First-principles data

With r²SCAN+rVV10, we obtain for one N2 molecule in amorphous CaMgSi2O6 (at one cell's bottleneck, in a ring of 1 Ca, 1 Mg, 4 Si and 6 O atoms, centred 1.71 Å from the nearest atom of the undisturbed glass, closest contact N to Ca 2.47 Å) (remark: a learned potential made the glass; bonds of the glass change) a hop distance over the barrier of 2.5 angstrom, a largest net host-atom displacement for the hop across the barrier of 1.6 angstrom, a single-hop migration barrier from the shallower site (coarser settings) of 0.45 eV and a single-jump Ea from the more stable side (coarser settings) of 0.50 eV.

With r²SCAN+rVV10, we obtain for one HCl molecule in GeSe₂ in non-crystalline form (diffusion bottleneck in a single cell, its center 2.49 Å from the closest atom of the guest-free glass, closest contact d(H–Se) = 2.13 Å) (remark: a learned potential made the glass; one of the path's saddles is unconfirmed, so the barrier may be too low) a hop distance over the barrier of 5.3 angstrom, a largest net host-atom displacement for the hop across the barrier of 1.0 angstrom, a single-hop migration barrier from the shallower site (coarser settings) of 0.37 eV and a single-jump Ea from the more stable side (coarser settings) of 0.98 eV.